Simulation summary

DFT-PBE predicts that WCrGe2Si2 in Amm2 (+2% biaxial strain in the (001) plane) has a largest W–ligand distance in the first coordination shell of 2.706 angstrom and a lattice strain perpendicular to the (001) planes of -0.820 %.
DFT-PBEsol predicts that W3Mo3B2P2 in Amm2, orthorhombic (biaxial ε_∥ = -2%, (001) plane) has a largest W–ligand distance in the first coordination shell of 3.010 angstrom and a lattice strain perpendicular to the (001) planes of 1.822 %.
DFT-PBEsol predicts that TiWO5 in Pm (-3.6% uniaxial strain along [001]) has a largest W–ligand distance in the first coordination shell of 2.116 angstrom and a mean lateral strain ε_lat of 0.623 %.
DFT-PBE gives WAl4 in Cm, monoclinic (biaxial ε_∥ = +0.5%, (010) plane) a largest W–ligand distance in the first coordination shell of 2.848 angstrom and a lattice strain perpendicular to the (010) planes of -0.267 %.
DFT-PBEsol gives WMoSi4 in C2/m, monoclinic ([100] axis strained uniaxially by +1%) a largest W–ligand distance in the first coordination shell of 2.642 angstrom and a mean lateral strain ε_lat of -0.168 %.
DFT-PBE gives W3O8 in Cmmm (+1.5% biaxial strain in the (001) plane) a largest W–ligand distance in the first coordination shell of 2.171 angstrom and a lattice strain perpendicular to the (001) planes of -0.149 %.
DFT-PBEsol predicts that HfZrW2Cr2 in Imm2, orthorhombic has a largest W–ligand distance in the first coordination shell of 2.636 angstrom.
PBE+D3(BJ) gives WMoC2O2 in Cm, monoclinic ([010] axis strained uniaxially by +1%) a largest W–ligand distance in the first coordination shell of 2.130 angstrom and a mean lateral strain ε_lat of -0.086 %.
DFT-PBE gives Bi2TiWO8 in C2, monoclinic ([010] axis strained uniaxially by +2.4%) a largest W–ligand distance in the first coordination shell of 1.890 angstrom and a mean lateral strain ε_lat of -0.329 %.
r²SCAN+D3(BJ) gives TaW3S8 in Pmm2 (-1% biaxial strain in the (010) plane) a largest W–ligand distance in the first coordination shell of 2.407 angstrom and a lattice strain perpendicular to the (010) planes of 0.310 %.
DFT-r2SCAN gives WGeSi in Cmcm (+2% biaxial strain in the (010) plane) a largest W–ligand distance in the first coordination shell of 2.707 angstrom and a lattice strain perpendicular to the (010) planes of -0.708 %.
DFT-PBEsol gives HfWO5 in Pmn21, orthorhombic ([100] axis strained uniaxially by -1%) a largest W–ligand distance in the first coordination shell of 2.125 angstrom and a mean lateral strain ε_lat of 0.281 %.